DFT results

Formula	Symmetry	System	Theory	Remark	Net p spin on the atom (in its PAW sphere) [electrons]
orthorhombic hafnium oxide (HfO2)	Pca21, no. 29	Zr–Ta defect pair (Zr(Hf)–Ta(Hf)), charge -1, spin 1, about C1 symmetry, nucleus: O with 1 Hf at 2.01 Å, 1 Zr at 2.08 Å and 1 Ta at 2.16 Å, 2.16 Å from the atom with the most spin	hybrid DFT (HSE06)	the electron may be partly the host's own	0.003
BN	F-43m	B on N's site, charge +1, spin 1/2, about Cs symmetry, nucleus: N with 4 B at 1.54 to 1.59 Å, 2.39 Å from the atom with the most spin	hybrid DFT (HSE06)	the ground state is unsure	0.034
wurtzite ZnO	-	Mg–Cu defect pair (Mg(Zn)–Cu(Zn)), charge +1, spin 1, about C1 symmetry, nucleus: O with 1 Cu at 1.89 Å and 3 Zn at 1.99 to 2.04 Å, 1.89 Å from the atom with the most spin	hybrid DFT (HSE06)	-	0.136
hexagonal La2O3	-	Si–Ge defect pair (Si(La)–Ge(La)), charge +1, spin 1/2, about C1 symmetry, nucleus: O with 1 Si at 1.67 Å and 2 La at 2.42 to 2.43 Å, 2.77 Å from the atom with the most spin	hybrid DFT (HSE06)	this charge is never the stable one	0.030
anatase TiO2	I41/amd, no. 141	Y–Y defect pair (Y(Ti)–Y(Ti)), charge -1, spin 1/2, about C1 symmetry, nucleus: O with 3 Ti at 1.91 to 2.01 Å, 2.59 Å from the atom with the most spin	hybrid DFT (HSE06)	-	0.043
α-Al2O3	R-3c	La on Al's site next to Y on Al's site, charge +2, spin 1, about C1 symmetry, nucleus: O with 3 Al at 1.88 to 1.97 Å, 1 O at 2.14 Å and 1 Y at 2.52 Å, 7.27 Å from the atom with the most spin	hybrid DFT (HSE06)	-	0.435
wurtzite AlN	P63mc, no. 186	Hf–Ge defect pair (Hf(Al)–Ge(Al)), charge -1, spin 1/2, about Cs symmetry, nucleus: N with 4 Al at 1.89 to 1.91 Å, 3.5 Å from the atom with the most spin, mean of 2 alike	hybrid DFT (HSE06)	-	0.006
alpha-quartz SiO2	-	K–Zr defect pair (K(i)–Zr(Si)), charge 0, spin 1/2, about C1 symmetry, nucleus: O with 1 Si at 1.58 Å, 1 Zr at 2.02 Å and 1 K at 2.58 Å, 2.02 Å from the atom with the most spin	hybrid DFT (HSE06)	this charge is never the stable one	0.004
argutite (GeO2)	-	Si–Al defect pair (Si(Ge)–Al(Ge)), charge 0, spin 1/2, about Cs symmetry, nucleus: O with 1 Si at 1.78 Å and 2 Ge at 1.89 to 1.95 Å, 2.54 Å from the atom with the most spin, mean of 2 alike	hybrid DFT (HSE06)	-	0.026
4H-SiC	-	O–Ti defect pair (O(i)–Ti(Si)), 4H polytype, charge +1, spin 1/2, on the quasi-cubic site of Si, about Cs symmetry, nucleus: O with 1 C at 1.37 Å, 1 Si at 1.69 Å and 1 Ti at 1.93 Å, part of the defect, 1.37 Å from the atom with the most spin	hybrid DFT (HSE06)	-	0.039
monoclinic ZrO2	P21/c	Y on Zr's site next to a vacancy of O, charge 0, spin 1/2, on the O site with 3 Zr at a mean 2.09 Å, about C1 symmetry, nucleus: O with 3 Zr at 2.11 to 2.30 Å and 1 Y at 2.29 Å, 4.52 Å from the atom with the most spin	hybrid DFT (HSE06)	-	0.011
ZrSiO4	I41/amd	N on O's site, charge +2, spin 1/2, about C1 symmetry, nucleus: O with 1 N at 1.40 Å, 1 Si at 1.78 Å and 2 Zr at 2.45 to 2.53 Å, 1.4 Å from the atom with the most spin	hybrid DFT (HSE06)	a lower, rearranged state exists	0.049
cubic Y2O3	-	Si–Si defect pair (Si(Y)–Si(Y)), charge +1, spin 1/2, on the Y site with 6 O at a mean 2.28 Å and the Y site with 6 O at a mean 2.28 Å, about C1 symmetry, nucleus: O with 4 Y at 2.22 to 2.39 Å, 2.39 Å from the atom with the most spin	hybrid DFT (HSE06)	this charge is never the stable one	0.014
HfZrO4	Pc	F on O's site next to Ga on Hf's site, polar orthorhombic phase, Hf and Zr in alternate (001) planes, charge +1, spin 1/2, on the O site with 2 Hf and 1 Zr at a mean 2.11 Å, about C1 symmetry, nucleus: O with 1 Ga at 1.95 Å and 2 Zr at 2.05 to 2.20 Å, 2.76 Å from the atom with the most spin	hybrid DFT (HSE06)	a lower, rearranged state exists	0.023
beta-Ga2O3	-	vanadium dopant on a Ga site, charge 0, spin 1, on the Ga site with 6 O at a mean 2.00 Å, about Cs symmetry, nucleus: O with 2 Ga at 1.84 Å and 1 V at 1.95 Å, 1.95 Å from the atom with the most spin	hybrid DFT (HSE06)	-	-0.012
wurtzite GaN	-	Li–Al defect pair (Li(Ga)–Al(Ga)), charge 0, spin 1, about C1 symmetry, nucleus: Li with 4 N at 1.92 to 2.32 Å, part of the defect, 2.27 Å from the atom with the most spin	hybrid DFT (HSE06)	-	0.006